Simulation summary

1. BeCd2HgTe4 in Pm, +0.75% biaxial strain in the (010) plane: PBE directionally averaged hole effective mass (harmonic mean) 0.137 m₀, E_strain 0.735 meV per atom, average of the two in-plane principal stresses (tension taken as positive) 0.543 GPa
2. monoclinic Ge₆S₃SeTe₂ in C2/m: r2SCAN (remark: doubtful: the gap is so narrow that the bands may be inverted) directionally averaged hole effective mass (harmonic mean) 0.044 m₀
3. rhombohedral YLaO₃ in R3̄c: LDA (remark: doubtful) directionally averaged hole effective mass (harmonic mean) 0.932 m₀
4. monoclinic ordered In₀.₂₅Al₀.₇₅N in Cm: PBEsol directionally averaged hole effective mass (harmonic mean) 0.622 m₀
5. rhombohedral V₃MnLi₂O₈ in R3m, under 8 GPa: mBJ (remark: doubtful) directionally averaged hole effective mass (harmonic mean) 1.706 m₀
6. PbSe, freestanding sheet, strained +1.2% along both in-plane axes: PBE directionally averaged hole effective mass (harmonic mean) 0.145 m₀, E_strain 2.846 meV per atom, average in-plane stress (tensile positive) 0.804 N/m
7. monoclinic ordered W₀.₅Mo₀.₅S₂ in Cm, biaxial ε∥ = -1.2%, (100) plane: PBE directionally averaged hole effective mass (harmonic mean) 0.759 m₀
8. Y3GaO6 in Cmc21: GLLB-SC (remark: doubtful) directionally averaged hole effective mass (harmonic mean) 1.846 m₀
9. rhombohedral AlScGaInO₆ in R3, uniaxial strain ε = +1% along [0001]: PBEsol (remark: doubtful) directionally averaged hole effective mass (harmonic mean) 2.422 m₀
10. orthorhombic Pb₂O₃ in Cmcm, uniaxial strain ε = +2% along [100]: PBEsol (remark: doubtful) directionally averaged hole effective mass (harmonic mean) 1.334 m₀
11. rhombohedral ZnSnSSe in R3m: PBEsol directionally averaged hole effective mass (harmonic mean) 0.523 m₀
12. rhombohedral TiLa₂SnO₆ in R3̄: PBE+U (remark: doubtful) directionally averaged hole effective mass (harmonic mean) 0.780 m₀